Calculated properties

MS-B86bl run on Pb2CdSnTe4 (P4mm, no. 99), ordering with P4mm symmetry, 29% of pairs unlike (remark: doubtful) finished: density of states within about 0.4 eV of the Fermi energy = 0.190 states/eV per atom
GGA-PBEsol run on Mg2GdCu (I4/mmm, no. 139) finished: ΔE_f = 0.07 eV per atom